According to r²SCAN+rVV10, the etch step (*O)3SiF + COF2(g) → (*O)2SiF2 + *OCOF (COF2 breaking the Si-O back bond) on α-cristobalite SiO2(101) surface with 4.9 single silanols/nm² (computational cell spanning 1.63 nm² in the surface plane) (remark: not checked against measurements) has an adsorption energy of the pre-reaction complex (negative if exothermic) of -0.49 eV, an E_rxn (product minus isolated reactants) of -0.01 eV and a net energy change from non-interacting reactants to product at the preferred site among those tested of -0.22 eV.
According to HSE06-D3(BJ)//r²SCAN+rVV10 with a ωB97M-V cluster correction, the reaction N-H* + SiHCl3 → N-SiCl3* + H2 (first ligand exchange) on β-Si3N4(0001) with 6.0 NH2 and 6.0 NH per nm² (1.50 nm² cell) (remark: not checked against measurements) has an energy of adsorption of the unreacted species (exothermic taken as negative) of -0.72 eV, a final-state energy with the by-product desorbed, referenced to the isolated reactants of -1.16 eV, an E(adsorbed products before desorption) − E(separated reactants) of -1.24 eV and an energy required to desorb the gaseous product of 0.08 eV.
According to HSE06-D3(BJ)//r²SCAN+rVV10, the etch step (*C)3Si(OH) + HBr(g) → (*C)2SiBr(OH) + *CH (HBr breaking the Si-C back bond) on 4H-SiC(0001), with one OH on each top Si atom (0.98 nm² cell) (remark: not checked against measurements; on the hexagonally stacked one of this polytype's two terraces) has an adsorption energy of the pre-reaction complex (negative if exothermic) of -0.33 eV and an E_rxn (product minus isolated reactants) of 2.97 eV.
At the RPBE//r²SCAN+rVV10 level, the reaction Hf(NMe2)4 → Hf(NMe2)3* + NMe2* (dissociative adsorption) on clean (010) face of β-Ga2O3 (cell cross-section 1.37 nm² parallel to the surface) (remark: not checked against measurements) shows a precursor-state adsorption energy before reaction (negative = bound) of -1.26 eV, an energy change on going from the separated reactants to the product of -3.04 eV and a product energy referenced to the separated reactants, at the energetically preferred site found of -3.17 eV.
According to rev-vdW-DF2//r²SCAN+rVV10, the reaction Si-H* + MoO2Cl2 → Si-MoO2Cl* + HCl (ligand exchange on a hydrogen-ended surface) on Si(111) whose outermost Si atoms each hold one H (cell cross-section 1.15 nm² parallel to the surface) (remark: not checked against measurements) has a precursor-state adsorption energy before reaction (negative = bound) of -0.29 eV, an energy change on going from the separated reactants to the separated products of 0.64 eV, an energy of reaction from isolated reactants to adsorbed products, before any product desorbs of 0.41 eV and a ΔE_des of the gaseous product of 0.23 eV.
At the rev-vdW-DF2//r²SCAN+rVV10 level, the reaction B2H6(g) → BH3* + BH3(g) (dissociative adsorption) at the two atoms of one dimer (bare Ge and bare Ge) on otherwise Cl-covered Ge(001)-2×1 (2.56 nm² cell) (remark: not checked against measurements) shows a precursor-state adsorption energy before reaction (negative = bound) of -0.50 eV and an energy change on going from the separated reactants to the separated products of 0.91 eV.
At the r²SCAN+rVV10 level, the reaction GeH4(g) + H* → GeH3* + H2(g) (exchange with a surface group; the molecule's H atom bonds to the surface group's H atom, and the rest of the molecule stays on the surface) at a surface Ga atom on H-covered GaN(0001) surface (75% H coverage of the top-layer atoms, lateral cell area 1.05 nm²) (remark: not checked against measurements) shows a precursor-state adsorption energy before reaction (negative = bound) of -0.66 eV, an energy change on going from the separated reactants to the separated products of -0.45 eV, an energy of reaction from isolated reactants to adsorbed products, before any product desorbs of -0.69 eV and a ΔE_des of the gaseous product of 0.23 eV.
At the RPBE//r²SCAN+rVV10 level, the etch step NF3(g) → F (on 1 Al) + 2 F (each on 2 Al) + N (on 2 Al and 2 Ni) (NF3 breaking its N-F bond) on NiAl(110) at zero adsorbate coverage (simulation cell with a 0.92 nm² cross-section parallel to the surface) (remark: not checked against measurements) shows an adsorption energy of the unreacted molecule (negative = exothermic) of 0.10 eV and an energy change from the separated reactants to the product of -8.39 eV.
At the r²SCAN+rVV10 level, the etch step PF3(g) → F (on 1 Hf) + PF2 (on 1 O) (PF3 breaking its P-F bond) on clean amorphous HfO2 surface (simulation cell with a 1.19 nm² cross-section parallel to the surface) (remark: not checked against measurements; one patch of a glass that a learned potential made) shows an adsorption energy of the unreacted molecule (negative = exothermic) of -0.87 eV and an energy change from the separated reactants to the product of -2.16 eV.
According to rev-vdW-DF2//r²SCAN+rVV10, the etch step CCl4(g) → CCl3 (on 2 Ru) + Cl (on 3 Ru), where the CCl3 is held only through its Cl, with no bond from its C to the surface (CCl4 breaking its C-Cl bond) on bare ruthenium (0001) facet (simulation cell with a 1.01 nm² cross-section parallel to the surface) (remark: not checked against measurements) has an adsorption energy of the unreacted molecule (negative = exothermic) of -1.33 eV.
At the r²SCAN+rVV10 level, the etch step *Ga + *OH + HF(g) → *Ga-F + H2O(g) (HF turning OH into H2O, with its F going to Ga) on amorphous InGaZnO4 surface bearing 6.9 OH per square nanometre (simulation cell with a 1.16 nm² cross-section parallel to the surface) (remark: not checked against measurements; one patch of a glass that a learned potential made; the surface is metastable, as it has a lower form) shows an adsorption energy of the unreacted molecule (negative = exothermic) of -0.91 eV, an energy change of reaction, separated reactants to products after desorption of -0.34 eV, a ΔE_rxn (separated reactants → separated products, most favourable site found) of -0.39 eV, an energy of reaction from the isolated reactants to the adsorbed products, without desorption of -1.14 eV and an energy change on desorption of the gaseous product of 0.80 eV.
At the ωB97M-V//r²SCAN+rVV10 level, the etch step (*Si)GeF3 + F2(g) → *SiF + GeF4(g) (F2 breaking the last Ge-Si back bond; once the site has reacted with 2 F2) on Si0.5Ge0.5(100)-(2×1), with one F on each dimer atom (initial bond lengths at one Ge site: Ge–F 1.70, 1.74, 1.75 Å, Ge–Si 2.38 Å, cell area 1.22 nm²) (remark: not checked against measurements; one random arrangement of the alloy) shows an adsorption energy of the unreacted molecule (negative = exothermic) of -0.08 eV and an energy change of reaction, separated reactants to products after desorption of -6.30 eV.
According to HSE06-D3(BJ)//r²SCAN+rVV10, the ligand transfer F* + Hhfac → hfac* + HF, which hands hfac to a top La atom (originally bonded to 9 F) on (0001) facet of LaF3 (simulation cell with a 1.33 nm² cross-section parallel to the surface) (remark: not checked against measurements) has an adsorption energy of the unreacted molecule (negative = exothermic) of -1.07 eV, an energy change of reaction, separated reactants to products after desorption of -0.39 eV and an energy of reaction from the isolated reactants to the adsorbed products, without desorption of -0.31 eV.
According to RPBE//r²SCAN+rVV10, the etch step CH3Cl(g) → CH3 (on 1 Ni) + Cl (on 1 Ni) (CH3Cl breaking its C-Cl bond) on NiO(100) at zero adsorbate coverage (simulation cell with a 1.38 nm² cross-section parallel to the surface) (remark: not checked against measurements; no Hubbard U) has an adsorption energy of the unreacted molecule (negative = exothermic) of 0.15 eV and an energy change from the separated reactants to the product of 0.24 eV.
At the HSE06-D3(BJ)//r²SCAN+rVV10 level, the etch step PF3(g) → F (on 1 Zr) + PF2 (on 1 O and 2 Zr) (PF3 breaking its P-F bond) on clean monoclinic ZrO2(-111) surface (computational cell spanning 1.33 nm² in the surface plane) (remark: not checked against measurements; the path starts from an adduct) shows an adsorption energy of the pre-reaction complex (negative if exothermic) of -1.51 eV.
At the RPBE//r²SCAN+rVV10 level, the ligand transfer O* + NbF5 → O-NbF4* + F*, which hands F to a top Mo atom (originally bonded to 6 O) on clean α-MoO3(010) surface (simulation cell with a 1.29 nm² cross-section parallel to the surface) (remark: not checked against measurements; the slab may be too thin) shows an adsorption energy of the unreacted molecule (negative = exothermic) of 0.26 eV, an energy change from the separated reactants to the product of 1.29 eV and an energy change of reaction from isolated reactants to product, best site found of 0.95 eV.
At the rev-vdW-DF2//r²SCAN+rVV10 level, the ligand transfer O* + Hacac → O-H* + acac*, which hands acac to a top Zn atom (originally bonded to 3 O) on pristine wurtzite ZnO(10-10) (simulation cell with a 1.34 nm² cross-section parallel to the surface) (remark: not checked against measurements) shows an adsorption energy of the unreacted molecule (negative = exothermic) of -1.24 eV, an energy change from the separated reactants to the product of -1.66 eV and a reaction energy (from the separated reactants to the product, in the surface's lowest form found) of -2.06 eV.